First-principles data

1. KGdO₂ (R-3m): PBE maximum on-site magnetic moment 6.80 μ_B, magnetisation μ0M 0.00 T, E(lowest non-FM order) − E(FM) -7 meV per magnetic atom
2. BAsO3 (R3): PBE calculated density 2.83 g/cm^3, energy above the lowest-energy combination of other phases 50 meV atom⁻¹, cohesive energy Ec 5.45 eV per atom
3. CsTlBaTe₃ (Cmcm): r2SCAN volume per atom 46.1 Å3/atom
4. cadmium telluromolybdate (P-42₁m), gap: HSE06: the Bethe-Salpeter equation (on r²SCAN's bands) Eb^BSE (lowest singlet exciton) 0.820 eV, E(first bright exciton) − E(S1) 0.000 meV, total oscillator strength of the lowest bright exciton 1.41 per nm³, oscillator strength f of the lowest-energy bright exciton, maximized over light polarization 2.1 per nm³, ΔEST 710.5 meV
5. Fe₂RuP (I-4): r2SCAN volume per atom 12.3 Å3/atom
6. CsAl₂I₇ (I4₁): PBE calculated density 2.30 g/cm^3, energy above the lowest-energy combination of other phases 10 meV atom⁻¹, cohesive energy Ec 2.57 eV per atom
7. Ni3O4 (Cmmm): r²SCAN+U+rVV10 volume per atom 9.8 Å3/atom
8. Zr2CH (Fd-3m): PBE volume per atom 12.8 Å3/atom
9. La2PtP2 (P63/mmc): HSE06 calculated E_gap 0.00 eV
10. LuOCl (P4/nmm): r2SCAN calculated density 7.23 g/cm^3, cohesive energy Ec 6.14 eV per atom
11. cubic perovskite PbMoO₃ (Pm-3m): r²SCAN+rVV10 E_form -1.76 eV per atom
12. KLaHf2S6 (C2/m): HSE06 calculated minimum direct band gap 3.16 eV